InN₃Ti₄ (space group P6̄m2, No. 187) by r²SCAN => current spin polarisation (positive for majority spin) 0.0 %, smallest principal plasma frequency 1.13 eV, largest principal plasma frequency 1.81 eV, product of bulk resistivity and electron mean free path 52.8 10⁻¹⁶ Ω m², ρ × λ (best axis) 41.4 10⁻¹⁶ Ω m², resistivity–mean free path product along the least favorable axis 117.2 10⁻¹⁶ Ω m²
defect chalcopyrite Ga₂S₄Zn by r²SCAN (remark: without LO-TO splitting) => highest-frequency Γ mode without LO–TO splitting 365 1/cm